TlHgCl(100) in P4/nmm, 4.4 Å film by r²SCAN+SOC => ionization potential 5.94 eV
Cd2MgSSe2(100) in Immm, 7.8 Å film by DFT-PBEsol => ionization potential 5.13 eV
HgFr2F2Cl2(100) in I4/mmm, 12.4 Å film by DFT-r2SCAN => ionization potential 5.60 eV
CaZrO3 (calcium zirconate) in R-3, (10-11)-oriented surface, 9.2 Å film by DFT-HSE06 => ionization potential 6.13 eV
MoHfO4(110) in I4_1/amd, 7.0 Å film by HISS => ionization potential 5.54 eV
In2SrN2(11-20) in P6_3/mmc, 7.0 Å film by DFT (LDA) => ionization potential 3.24 eV
ZrHfS4, nanosheet by r²SCAN+D3(BJ)-ATM => ionization potential 6.77 eV
BiAg2SbSe4(110) in Imma, 8.6 Å film by SG4 => ionization potential 4.31 eV
ZrGe2O6, thin film exposing the (10-11) face, about 12 Å thick (on the ordered crystal's own axes) by DFT (LDA) => ionization potential 7.37 eV
Sr4BaO5(010) in C2/m, 5.5 Å film by DFT (LDA) => ionization potential 2.33 eV
Sc2Te3 (scandium(III) telluride) in P2_1/m, (010)-oriented surface, 10.1 Å film by revTPSS => ionization potential 5.30 eV
Pt2HfS6 in R-3, nanosheet, 1 layer by HSE06+D3 => ionization potential 6.80 eV
VYO3(100) in Pnma, 8.4 Å film by DFT-r2SCAN => ionization potential 3.61 eV
alpha-zirconium diiodide in P2_1/m, nanosheet, 1 layer by r²SCAN+D3(BJ) => ionization potential 4.31 eV
Ga4Se3Te3 in Cm, (010) surface, 6.1 Å film by DFT-r2SCAN => ionization potential 5.66 eV
IrBa3O6, thin film exposing the (010) face, about 12 Å thick (on the ordered crystal's own axes) by DFT-r2SCAN (remark: not the ground state) => ionization potential 3.88 eV